| compound | symmetry | case | functional | remark | formation enthalpy [eV] |
|---|---|---|---|---|---|
| La2Pt2Y | P4/mbm, No. 127 | neutral Y-on-La antisite defect, 30 atoms per supercell, pure elements as reference | vdW-DF-C09 | doubtful: it includes the strain energy of another functional's geometry | -0.04 |
| Zn7S5Te2 | Cm | neutral Zn-on-Te antisite (site 1 of 2), 28-atom cell, from the pure elements | DFT (r2SCAN) | - | 3.60 |
| Fr2Se2Zn | Ibam, No. 72 | neutral vacancy on the Se sublattice, 30 atoms per supercell, pure elements as reference | hybrid DFT (HSE06) | doubtful: it includes the strain energy of another functional's geometry | 3.64 |
| B4CoFe6Mn | Cmm2, No. 35 | neutral vacancy on the Fe sublattice (next to 4 B, 10 Fe and 1 Mn), 36 atoms per supercell, pure elements as reference | DFT (r2SCAN) | - | 2.15 |
| Ba5Pd2Sn | Fmmm | neutral Pd vacancy (site 2 of 2), 32-atom cell, from the pure elements | PET-OMat-S (machine-learned potential) | - | 1.43 |
| In6NPAs4 | Pm | neutral Cu interstitial, 24-atom cell, from the pure elements | DFT (PBEsol) | - | 0.90 |
| CdHg4Zn3Te8 | Cmm2 | neutral Zn-on-Hg antisite (site 1 of 3), 32-atom cell, from the pure elements | DFT (PBEsol) | - | -0.46 |
| Ni2YZn3 | P6/mmm, No. 191 | neutral Y-on-Ni antisite defect, 36 atoms per supercell, pure elements as reference | DFT (r2SCAN) | - | 1.93 |
| In2Ti9Zn | P4/mmm, No. 123 | neutral Zn-on-Ti antisite defect (site 2 of 4), 24 atoms per supercell, pure elements as reference | hybrid DFT (HSE06) | doubtful: it includes the strain energy of another functional's geometry | 0.06 |
| PdS4Sn | C2/m, No. 12 | neutral S-on-Sn antisite defect, 36 atoms per supercell, pure elements as reference | r2SCAN+rVV10 | - | 3.20 |
| Al6As5Sb | C222, No. 21 | neutral Al self-interstitial, 24 atoms per supercell, pure elements as reference | DFT (PBEsol) | - | 2.70 |
| CaCu4In8 | C2/m, No. 12 | neutral Cu-on-In antisite defect (10-fold site), 26 atoms per supercell, pure elements as reference | SevenNet-l3i5 (machine-learned potential) | - | -0.25 |
| AsGaIn2P2 | Pm, No. 6 | neutral vacancy on the In sublattice (site 2 of 4), 24 atoms per supercell, pure elements as reference | DFT (PBEsol) | - | 3.78 |
| BTe2Ti4 | I4/m, No. 87 | neutral vacancy on the Te sublattice, 28 atoms per supercell, pure elements as reference | DFT (PBEsol) | - | 3.50 |
| AlInN6Sc4 | P2/m, No. 10 | neutral O interstitial defect, 24 atoms per supercell, pure elements as reference | hybrid DFT (HSE06) | doubtful: it includes the strain energy of another functional's geometry | 0.35 |
| LaPdTl | P31m, No. 157 | neutral N interstitial defect, 27 atoms per supercell, pure elements as reference | r2SCAN-L | doubtful: it includes the strain energy of another functional's geometry | -0.75 |